bcc Hf by Meep, on r2SCAN -> wire-grid polarisation extinction ratio for 365 nm light 26.2 dB, optical transmission through the wire-grid polarizer (WGP) at 365 nm 66 %
Fe<sub>4</sub>GaAl<sub>3</sub> [I4/mmm], (112) surface plane by DFT (r2SCAN) -> surface energy 1.86 J/m²